{"formula": "Fe4MnNi2", "sg": "#166", "xc": "DFT-PBE", "mass density [g cm⁻³]": 8.081, "avg. NN distance r_NN [Å]": 2.445, "a [Å]": 4.041, "lattice parameter c [Å]": 17.25, "⟨d⟩ from the Mn site to its 8 NNs [Å]": 2.477}
{"formula": "Lu2ScAlO6", "sg": "#187", "xc": "DFT-PBEsol", "formation energy [eV/atom]": -3.43}
{"formula": "beta-PdCu", "case": "external pressure of 6 GPa", "xc": "DFT-PBEsol", "a [Å]": 2.933, "mass density [g cm⁻³]": 11.19, "avg. NN distance r_NN [Å]": 2.540, "shortest bond length from Cu to its first coordination sphere [Å]": 2.540, "d_max from Cu to its first coordination shell [Å]": 2.540, "(V − V_0)/V_0 [%]": -2.951, "expt.": "PdCu (CsCl type, Pm-3m) at ambient pressure: a = 2.99 Å"}
{"formula": "ZrMoN2", "sg": "#164", "xc": "DFT-PBEsol", "a [Å]": 2.933, "lattice parameter c [Å]": 5.797, "mass density [g cm⁻³]": 8.274, "avg. NN distance r_NN [Å]": 2.204, "shortest bond length from N to its first coordination sphere [Å]": 2.179, "d_max from N to its first coordination shell [Å]": 2.280}